unsupported 2-cation-layer (010) slab cleaved from ferroelectric o-ZrO2 (Pca21), c-axis polarization, 2 H2O added to each side of the slab, in-plane cell area 27 Å² by one-shot HSE06 on r2SCAN+rVV10 orbitals and geometries (remark: not checked against measurements) => formation energy relative to monoclinic P21/c bulk and gas-phase H2O at 0 K 21.6 meV per cation